formula & symmetry & system & theory & remark & result \\
\hline
the reaction AlH3(N(CH3)3)* → AlH2(N(CH3)3)* + H* on Al-terminated θ-CuAl2(001) precovered with 2.2 hfac per nm² & - & 1.83 nm² cell, hfac: hexafluoroacetylacetonate & optB88-vdW//rev-vdW-DF2 & the same calculation in rev-vdW-DF2 missed its lab check on clean surfaces' barriers; the layer has a lower arrangement that the search missed; counts from the reactant's rearranged layer; the top may be too high, as its layer is in a higher form than the reactant's; the search may have missed a lower arrangement of the layer & energy of the transition state relative to the gas-phase reactant -1.66 eV \\
oxygen vacancy near the interface of germanium (001) with GeO$_{2}$ & - & 2.1 Å into the amorphous GeO2 from interface 1, total charge 0, reaction: Ge-Ge + HF → Ge-F + H-Ge & HISS & one path at one site in one model; not checked against measurements & energy of the transition state relative to the neutral site alone and HF in the gas 2.28 eV; energy of the final state relative to the neutral site alone and HF in the gas 0.51 eV \\
amorphous oxide with a metal composition of In:Ga:Zn = 1:3:2 & - & O atom (bonded to 2 In and 2 Ga; 2.97 Å from the defect) (the lower in coupling of 2 such) at interstitial H (charge -1; as a hydroxyl; nearest metals Zn at 2.7 Å, Ga at 2.7 Å, Ga at 2.9 Å, In at 2.9 Å and Ga at 3.2 Å) & LAK on r2SCAN geometries & such values missed their lab check; a learned potential made the glass; metals trap two of the electrons, and in HSE06 such forms are almost never as stable as charge +1 & quadrupole coupling C_Q of ¹⁷O -1.16 MHz \\
single Cu adatom on the bare anatase TiO$_{2}$(101) surface & - & - & r2SCAN+rVV10 & - & distance to the nearest O atom (at its lowest site) 1.87 Å; height above the clean surface's outermost atom (at its lowest site) 0.42 Å; Bader charge (at its lowest site) 0.73 e; magnitude of its Hirshfeld spin moment (at its lowest site) 0.00 μB \\
a-InZnO (In:Zn = 2:1) & - & O atom (of a hydroxyl; neighbours Zn at 2.01 Å (which has 5 O), Zn at 2.15 Å (5 O), In at 2.19 Å (6 O); H at 0.965 Å; 0.96 Å from the defect) at interstitial H (charge -1; as a hydroxyl; nearest metals Zn at 2.4 Å, In at 2.5 Å, Zn at 2.8 Å, Zn at 2.8 Å and Zn at 2.9 Å) & DFT-r2SCAN & not checked against measurements; a learned potential made the glass; it may ionize in a larger cell; metals trap two of the electrons, and in HSE06 such forms are almost never as stable as charge +1; includes a lasting rearrangement of the glass; without the cell's charged background, about 0.2 eV higher per unit of positive charge; with the core hole its sign may differ & initial-state O 1s binding-energy shift (relative to its element's mean in the defect-free film) 0.50 eV; initial-state O 1s binding-energy shift (relative to the same atom without the defect) 0.34 eV \\
F-decorated V_O near the interface between the (001) face of monoclinic HfO$_{2}$ and amorphous SiO$_{2}$ & - & 1.5 Å into the monoclinic HfO2 from interface 1 & HISS & one site in one model; the same calculation in HSE06 missed its lab check & transition level above valence band of monoclinic HfO2 (+1/-1) 5.64 eV \\
HfZrO4 & Pc & Mn on Hf's site, polar orthorhombic phase, Hf and Zr in alternate (001) planes, charge +1, spin 2, about C1 symmetry, nucleus: O with 1 Mn at 1.87 Å and 2 Zr at 2.07 to 2.22 Å, 1.87 Å from the atom with the most spin & PBEsol on HSE06 geometries & a state with opposed spins is lower; the ground state is unsure & isotropic ¹⁷O hyperfine coupling a -1.13 MHz; axial ¹⁷O hyperfine coupling b (A∥ = a + 2b) 2.61 MHz; quadrupole coupling eQVzz/h of ¹⁷O -4.07 MHz; net spin on the atom (in its Voronoi cell) 0.056 electrons \\
SiO$_{2}$(101) (α-cristobalite, 4.9 single silanols/nm²) & - & reaction Al-O-H* + Sn(NMe2)4 → Al-O-Sn(NMe2)3* + HNMe2 (next cycle's ligand exchange; following O-H* + AlMe3 → O-AlMe2* + CH4 and then O-AlMe2* + H2O → O-AlMe(OH)* + CH4 and then O-AlMe(OH)* + H2O → O-Al(OH)2* + CH4; the grafted Al is bonded to one O and one OH of the surface), 1.63 nm² cell & transition-state theory on HSE06-D3(BJ)//r2SCAN+rVV10 & r2SCAN+rVV10 missed its lab check on barriers; a barrierless path may exist; a lower path may exist; the products lie above the transition state; the starting surface has a lower form & log10 of the rate constant of crossing the barrier in s⁻¹ (from the adsorbed state, 100 °C) 10.2; log10 of the rate constant of crossing the barrier in s⁻¹ (from the adsorbed state, 200 °C) 10.8; log10 of the rate constant of crossing the barrier in s⁻¹ (from the adsorbed state, 300 °C) 11.1; log10 of the rate constant of crossing the barrier in s⁻¹ (from the adsorbed state, 400 °C) 11.4 \\
*AlClF → *AlF + *Cl on NiAl(100) (Al-terminated) & - & - & harmonic transition-state theory on optB88-vdW//rev-vdW-DF2 & the same calculation in rev-vdW-DF2 missed its lab check on barriers & log10 of the forward rate constant in s⁻¹ (200 °C) 10.5; log10 of the forward rate constant in s⁻¹ (300 °C) 10.9; log10 of the forward rate constant in s⁻¹ (400 °C) 11.2; log10 of the backward rate constant in s⁻¹ (300 °C, per site at unit coverages) 7.1 \\
TS2 structure on the Si–O cleavage pathway of Si(OH)$_{3}$-OSi(OH)$_{2}$F (a molecular model of SiO$_{2}$) reacting with HF in water & - & 3 further explicit waters, etchant at 1 mol/L, associative path; at this point: H transfer & B3LYP-D4/C-PCM & - & Si-O distance (bond to the leaving group) 1.914 Å; magnitude of the imaginary frequency 328 cm-1 \\
reactant complex of the gas-phase protolysis Ir(cod)Cp + HCl → Ir(cod)Cl + CpH & - & singlet; cod: 1,5-cyclooctadiene & PBE0-D3(BJ)//ωB97X-D3(BJ) & not checked against measurements & enthalpy at 298 K relative to the separated reactants -33.0 kJ/mol \\
wurtzite aluminum nitride & - & Ge-for-Al substitution next to a Ca-for-Al substitution, charge +1, spin 1/2, about C1 symmetry, nucleus: Ca with 5 N at 2.17 to 2.90 Å, part of the defect, 2.21 Å from the atom with the most spin & DD-PBE0 on HSE06 geometries & the isotropic part lacks core polarization & isotropic ⁴³Ca hyperfine coupling a -19.1 MHz; axial ⁴³Ca hyperfine coupling b (A∥ = a + 2b) -8.31 MHz \\
wurtzite-type GaN with beryllium substituted on 16.7% and germanium on 16.7% of the cation sites & - & stress-free, one quasi-random Ga32Be8Ge8N48 cell & r2SCAN+rVV10 & - & mean Bader charge of Ga 1.66 e; mean Bader charge of Be 1.73 e; mean Bader charge of Ge 2.07 e; mean Bader charge of N -1.74 e \\
interstitial O near the interface of Al2O3 on As-terminated In0.5Ga0.5As(001) & - & 0.4 Å into the In0.5Ga0.5As from interface 1, the upper As-terminated (001) face of In0.5Ga0.5As against Al2O3, bonded to 3 Al at charge 0, bonded to 3 Al at charge -2 & DFT-HSE06 & one site in one model; the defect moves or rebonds away from this site; its depth differs with its charge & net spin moment (charge state -2) 0.00 μB; length of the O atom's shortest bond, to Al (charge state -2) 1.729 Å; intrinsic atomic orbital (IAO) charge of the O atom (charge state -2) -0.91 e \\
wurtzite gallium nitride & - & Zn-for-Ga substitution next to a Cd-for-Ga substitution, charge -1, spin 1/2, about C1 symmetry, nucleus: N with 2 Ga at 1.91 to 1.92 Å, 1 Zn at 2.01 Å and 1 Cd at 2.22 Å, with the most spin & DFT-HSE06 & - & principal ¹⁴N hyperfine value (smallest in size) -7.11 MHz; principal ¹⁴N hyperfine value (middle in size) -7.30 MHz; principal ¹⁴N hyperfine value (largest in size) 78.8 MHz; core-polarization part of the isotropic ¹⁴N hyperfine coupling -29.3 MHz \\
SiCl$_{4}$ adsorbed on Ni-terminated δ-Ni$_{2}$Si(100) (axes b < a < c) precovered with 2.9 CH$_{2}$CHCH$_{2}$ per nm² & - & 1.05 nm² cell & rev-vdW-DF2 & - & net Bader charge on the adsorbate -0.03 e; work function change on adsorption 0.02 eV; highest harmonic wavenumber of the adsorbate 587 cm-1 \\